We ran r2SCAN on Cu2HgSnS4 (space group Ama2) and found that its density of states within about 0.4 eV of the Fermi energy is 0.262 states/eV per atom and its energy relative to the I-42m ordering is 73.62 meV per atom. We ran PBEsol on TaMoCo8Al2 (space group P3m1) and found that its lowest zone-center optical phonon frequency (negative if imaginary) is 57.13 1/cm. When TiNi5Cu2 (space group I4/mmm) is calculated with r²SCAN+rVV10, the volume per atom is 11 A^3/atom. We ran r²SCAN+rVV10 on Sn2PtTe6 (space group P-3m1) and found that its density of states within about 0.2 eV of the Fermi energy is 0.331 states/eV per atom, its polycrystalline shear modulus in the Voigt-Reuss-Hill approximation is 13.79 GPa, its aggregate Young's modulus Y (VRH) is 36.49 GPa, its elastic stiffness c11 is 92.03 GPa, its elastic stiffness c12 is 39.96 GPa and its elastic stiffness c13 is 19.98 GPa.